1. Fe4Ti3Zr (space group P4/mmm, #123), neutral Zr-on-Fe antisite, 32-atom supercell: PBEsol (remark: doubtful) density of states within about 0.4 eV of the Fermi level 0.638 states/eV per atom
2. Cu3Pt2 (space group C2/m, #12), neutral interstitial B, 30-atom supercell: vdW-DF3-opt1 density of states within about 0.4 eV of the Fermi level 0.530 states/eV per atom
3. Ca2SrBa4 (space group R-3m, #166), substitutional Ta on the Ca site, 25% Ta substitution: OFR2 density of states within about 0.4 eV of the Fermi level 1.621 states/eV per atom
4. purple plague (AuAl2) (space group Fm-3m, #225), substitutional Mo on the Au site, 25% Mo substitution: rMS-RPBEl density of states within about 0.4 eV of the Fermi level 0.446 states/eV per atom
5. AuFe2Hf5 (space group I4/mcm, #140), neutral Fe-on-Au antisite, 32-atom supercell: PBEsol density of states within about 0.4 eV of the Fermi level 0.954 states/eV per atom
6. ZnAu2PtBa6 (space group R3, #146), neutral vacancy on the Ba sublattice (site 1 of 2), 30-atom supercell: PBEsol density of states within about 0.4 eV of the Fermi level 0.767 states/eV per atom
7. ZrPd2Sb (space group P63/mmc), Ga substituting for Sb, 1 in 8: HSE12s density of states within about 0.4 eV of the Fermi level 0.435 states/eV per atom
8. SnRu6Hf5 (space group Immm, #71): PBEsol density of states within about 0.4 eV of the Fermi level 0.220 states/eV per atom
9. Heusler AlRu2Nb, substitutional Pb on the Nb site, 1-in-8 replacement: PBEsol density of states within about 0.4 eV of the Fermi level 0.291 states/eV per atom
10. Mg2ScZn9 (space group C2/m): LDA density of states within about 0.4 eV of the Fermi level 0.354 states/eV per atom
11. Cu2Pd4AlMg9 (space group P1, #1), far configuration: r²SCAN density of states within about 0.4 eV of the Fermi level 0.326 states/eV per atom
12. Au5Pd (space group P2/m, #10): PBEsol density of states within about 0.4 eV of the Fermi level 0.305 states/eV per atom
13. TaNb2N3 (space group P-3m1), neutral N vacancy (site 1 of 4), 48-atom cell: HSE06 density of states within about 0.4 eV of the Fermi level 0.176 states/eV per atom
14. SnPt6Zr (space group P4/mmm, #123), substitutional Ga on the Sn site, 1-in-4 replacement: HSE06 density of states within about 0.4 eV of the Fermi level 0.279 states/eV per atom
15. LaYAl2 (space group P4/mmm), Cd substituting for Al, 1 in 16: r²SCAN density of states within about 0.4 eV of the Fermi level 0.481 states/eV per atom
16. Ti2TaRuAl4 (space group Pmm2), Sc substituting for Ta, 1 in 4: HSE06 density of states within about 0.4 eV of the Fermi level 0.478 states/eV per atom